{"compound": "AuCdSn2", "system": "(10-10) film, about 12 Å thick (on the ordered crystal's own axes), with Sb for the outermost Sn", "method": "GGA-PBEsol", "calculated band gap [eV]": 0.00}